Computed values

RPBE on r2SCAN+rVV10 geometries run on wurtzite-phase Ga0.67Sc0.33N (0001) layer between two grounded Al-terminated IrAl (001) contacts, 8-cation-layer monodomain film, minority cations ordered in zigzag chains, sharp interfaces, CsCl-structure IrAl electrodes strained to the film lattice (remark: the same calculation in r2SCAN+rVV10 missed its lab check; includes any change in the interface's bonding) finished: n-type SBH difference between polarization states (away from minus toward the electrode) = -1.16 eV
HSE06 on r2SCAN geometries run on 1.3×10²¹ cm⁻³ Be-doped SiC (polytype 4H, P63mc, Si-site dopant fraction 2.78%), uncharged dopants in a regular array, each on a hexagonal site next to 4 carbon atoms, r2SCAN lattice as before doping, 3m symmetry at the dopant, SOC ignored (remark: not checked against measurements; another form is close in energy, and other methods may prefer it; its carriers are neither clearly free nor bound; the valence band edge is ill-defined) finished: computed average energy above E_v of the dopant-induced gap band in the minority-spin channel = 0.53 eV, computed onset of the impurity band in the gap (minority spin, VBM set to zero) = 0.45 eV, computed top of the spin-down (minority) in-gap impurity band, referenced to the valence band top = 0.68 eV, electron filling of the in-gap impurity band (minority spin) = 0.0 %, weight of the minority-spin in-gap impurity states on the Be site = 8 %, combined contribution of the sites adjacent to the Be dopant to the spin-minority defect band in the gap = 41 %
B3LYP-D4/C-PCM run on the first transition state in the aqueous oxidation of the Ge-Si bond of GeH3-SiH3 (a cluster model of SiGe) by H2O2 with F⁻, 3 further explicit waters, etchant at 1 mol/L, its parts already together, multistep oxidation; at this point: Si-F forms finished: length of the Ge–Si bond to the leaving group = 2.452 angstrom, imag. freq. (abs. value) = 117 1/cm
r2SCAN run on V_O–NH complex near the o-Hf0.5Zr0.5O2(100)/a-SiO2 interface, located 0.3 Å inside the orthorhombic Hf0.5Zr0.5O2 layer from interface 1 (remark: one site in one model; a metastable level in HSE06; the passivant doesn't stay bonded at the defect; a nearby site is lower; a lower state of another sort isn't counted; includes a wider rearrangement of the stack; its depth differs with its charge; the same calculation in HSE06 missed its lab check) finished: (+3/+2) charge transition level above the VBM of orthorhombic Hf0.5Zr0.5O2 = 1.49 eV